Simulation summary

tetragonal zirconium oxysulfide(100) surface in P4/nmm, 3.6-Å-thick slab by HSE06@PBE -> calculated E_gap 3.3 eV
trigonal In₂GaAl₃P₅N in P31m by SevenNet-0 (machine-learned potential) -> bulk modulus B_0 80 GPa
hexagonal Ta5Si3 in P63/mcm, Mo substituting for Ta (8-fold site), 1 in 20 by DFT-PBEsol -> unit cell dimension a 7.459 angstrom, cell length c 5.202 angstrom, ⟨d_NN⟩ (dopant site, 8-fold coordination) 2.596 angstrom, ΔV_atom/V_atom -0.587 %
molybdenum tungsten sulfide MoW₃S₈, freestanding sheet by DFT-PBE -> EA 4.0 eV
wurtzite silicon carbide(10-10) surface, 10.7 Å thick hydrogen-passivated film by DFT-r2SCAN -> E_surf with the bulk solid and H₂ molecules as reference states 0.008 J m-2
MgAu, (110) film, about 9 Å thick by DFT-PBEsol -> electronic DOS in a window of about ±0.2 eV centered on the Fermi energy 0.369 states/eV per atom
wurtzite boron phosphide, neutral point defect B_{P}, periodic cell with 36 atoms by DFT-PBE -> total spin magnetic moment of the cell 0.004 μ_B, largest local spin magnetic moment μ_spin 0.001 μ_B
trigonal Mg₃P₂ (magnesium phosphide) in P-3m1, (11-20)-oriented surface, 12.4-Å-thick slab by DFT (LDA) (remark: doubtful: it includes the strain energy of another functional's geometry) -> surface formation energy 1.0 J m-2
monoclinic cadmium aluminum gallium selenide Cd₂AlGa₃Se₈ in C2 by DFT-PBEsol -> effective mass of electrons 0.14 m0
B2 CoTi by DFT-r2SCAN -> electronic DOS in a window of about ±0.2 eV centered on the Fermi energy 0.619 states/eV per atom, Fermi velocity averaged over the Fermi surface 4.150 10⁵ m/s, largest local spin magnetic moment μ_spin 1.339 μ_B
TaNbC2 in P3m1 by DFT-PBE -> electronic DOS in a window of about ±0.4 eV centered on the Fermi energy 0.742 states/eV per atom
orthorhombic Pt-Sn compound PtSn₄ in Ccce by DFT-PBE -> electronic DOS in a window of about ±0.4 eV centered on the Fermi energy 0.381 states/eV per atom